{"formula": "LiRhP2O7", "sg": "P21", "xc": "r²SCAN shifted to the HSE06 gap", "refractive index at 49° from [001] at a wavelength of 589 nm": 1.78, "nb(589 nm)": 1.84, "refractive index at 589 nm in a direction 31° from the a axis": 1.87}
{"formula": "MgZrGa2", "sg": "P4/mmm", "xc": "r2SCAN", "rigidity modulus [GPa]": 66.2, "tensile modulus [GPa]": 160, "Poisson's coefficient ν": 0.21, "density ρ [g/cc]": 5.93, "bulk modulus [GPa]": 92.3, "Ranganathan–Ostoja-Starzewski anisotropy index": 0.04}
{"formula": "SrPd2Al9", "sg": "I41/amd", "xc": "r2SCAN", "electric field gradient Vzz at Sr [×10²¹ V/m²]": -0.79, "Sr quadrupolar asymmetry parameter ηQ": 0.00, "magnitude of e²qQ/h at the Sr site [MHz]": 5.85, "highest ν_NQR(Sr) [MHz]": 0.975, "electric field gradient Vzz at Pd [×10²¹ V/m²]": 1.66, "Pd quadrupolar asymmetry parameter ηQ": 0.85}
{"formula": "Y2Bi2O7", "sg": "P21", "xc": "r2SCAN", "me* [m0]": 4.50}
{"formula": "La4Pt3Au", "sg": "Pmm2", "xc": "r2SCAN", "ΔHf [eV/atom]": -1.18}
{"formula": "Pt2PdIn", "sg": "I-4m2", "xc": "r2SCAN", "ωp [eV]": 5.09, "r.m.s. Fermi speed [×10⁵ m/s]": 5.58, "product of resistivity and mean free path [×10⁻¹⁶ Ω m²]": 11.8, "smallest principal plasma frequency [eV]": 4.50, "largest intraband plasma frequency [eV]": 6.08, "ρλ product along the best axis [×10⁻¹⁶ Ω m²]": 8.15}
{"formula": "MgVFe4", "sg": "F-43m", "xc": "r2SCAN", "number of electrons in occupied 3d states per V atom": 3.9, "EF-referenced center of mass of the occupied V 3d partial DOS [eV]": -2.01, "number of electrons in occupied 3d states per Fe atom": 6.8, "EF-referenced center of mass of the occupied Fe 3d partial DOS [eV]": -2.62}
{"formula": "BaPtZn", "sg": "P63/mmc", "xc": "r2SCAN", "ε′(633 nm)": -2.6, "imaginary part of the relative permittivity at 633 nm": 14}
{"formula": "VPt2Au", "sg": "P4/mmm", "xc": "r2SCAN", "number of electrons in occupied 3d states per V atom": 3.8, "EF-referenced center of mass of the occupied V 3d partial DOS [eV]": -2.19, "number of electrons in occupied 5d states per Pt atom": 9.0, "EF-referenced center of mass of the occupied Pt 5d partial DOS [eV]": -3.65, "number of electrons in occupied 5d states per Au atom": 9.7, "EF-referenced center of mass of the occupied Au 5d partial DOS [eV]": -4.33}
{"formula": "Sr2PdHfO6", "sg": "P21/c", "xc": "r2SCAN", "electric field gradient Vzz at Sr [×10²¹ V/m²]": -3.73, "Sr quadrupolar asymmetry parameter ηQ": 0.66, "magnitude of e²qQ/h at the Sr site [MHz]": 27.5, "highest ν_NQR(Sr) [MHz]": 4.42, "electric field gradient Vzz at Hf [×10²¹ V/m²]": 1.38, "Hf quadrupolar asymmetry parameter ηQ": 0.68}
{"formula": "Zr6AuTe2", "sg": "P-62m", "xc": "r2SCAN", "DOS at EF with SOC [per eV per atom]": 0.47}
{"formula": "NbTeO5", "sg": "P1", "xc": "r2SCAN", "rigidity modulus [GPa]": 68.6, "tensile modulus [GPa]": 171, "Poisson's coefficient ν": 0.24, "density ρ [g/cc]": 5.70, "bulk modulus [GPa]": 101, "Ranganathan–Ostoja-Starzewski anisotropy index": 1.8}
{"formula": "EuV(PO4)2", "sg": "C2/m", "xc": "r²SCAN+U", "first-neighbor distance r(P–O) [Å]": 1.52, "first-neighbor distance r(V–O) [Å]": 1.87, "first-neighbor distance r(Eu–O) [Å]": 2.47}
{"formula": "NaAlH3", "sg": "Imm2", "xc": "r2SCAN", "theoretical band gap [eV]": 2.69}
{"formula": "ZrRuSn", "sg": "P4/nmm", "xc": "r2SCAN", "theoretical band gap in the presence of spin-orbit coupling [eV]": 0.00}
{"formula": "Hf3SnC2", "sg": "P63/mmc", "xc": "r2SCAN", "second-order elastic constant C11 [GPa]": 339, "second-order elastic constant C12 [GPa]": 86.7, "second-order elastic constant C13 [GPa]": 91.7, "second-order elastic constant C33 [GPa]": 314, "second-order elastic constant C44 [GPa]": 115}